Computed values

DFT (r2SCAN) gives Ba2Sc2O5 (space group Pbam) a shear modulus of 54 GPa and a Young's modulus of 138 GPa.

DFT (r2SCAN) predicts that Mn5CuSb3 (space group P4/nmm) has a formation energy of -0.13 eV/atom.

DFT-PBEsol predicts that the (311) surface plane of C15 HfW₂ has a work function of 4.13 eV.

DFT (r2SCAN) predicts that the (101̄) surface plane of monoclinic Sc₈ThGe₂S₈ (space group C2) has a work function of 3.28 eV.

DFT (r2SCAN) gives Si34B2C35O (space group Pmm2) a magnetic moment of 0.00 μB/atom.

DFT (r2SCAN) gives Zr2GeSiTe2 (space group P-4m2) a magnetic moment of 0.00 μB/atom.

r²SCAN+rVV10 predicts that monoclinic Cs₁₀LiCu₄Nb₄AsTe₂₀ (space group C2) has a magnetic moment of 0.00 μB/atom.

DFT (r2SCAN) predicts that orthorhombic SrMgO₂ (space group Pnma) has a formation energy of -2.87 eV/atom.

HSE06, as a correction to r²SCAN+rVV10 gives the (011) surface plane of triclinic BiHgF₈ (space group P1̄) (remark: a learned potential puts a cut that couldn't be used 0.08 J/m² lower) an ionisation energy by HSE06 of 10.70 eV and an electron affinity by HSE06 at the most stable face of 7.71 eV.

DFT-PBEsol predicts that tetragonal Ca₂Zr₃Ge₄ (space group P4₁2₁2) has a magnetic moment of 0.00 μB/atom.

DFT (r2SCAN) predicts that tetragonal V₁₅OsB₁₆ (space group P4̄m2) has a formation energy of -0.86 eV/atom.

hybrid DFT (HSE06) gives tetragonal HfSn₂O₆ (space group P4₂/mnm) a calculated least direct gap of 4.21 eV, a calculated band gap with spin-orbit coupling of 4.22 eV, a density of 7.72 g/cm³ and an energy above competing phases of 32 meV/atom.

the study of doping limits (r²SCAN, against HSE06's band edges) gives orthorhombic BaSrTa₂O₇ (space group Immm) a p-type doping limit above the valence-band top of 1.18 eV.

DFT (r2SCAN) predicts that the (211̄) surface plane of monoclinic Co₂Ir₃ (space group C2/m) has a surface energy of 2.25 J/m2.

DFT (r2SCAN) predicts that a neutral O vacancy in PtRhO4 (space group P2/m) (O-rich) has a formation energy of 2.66 eV.

r²SCAN+U predicts that tetragonal Sr₁₂Fe₁₄O₃₃ (space group I4̄) has a volume of 17.5 Å³/atom.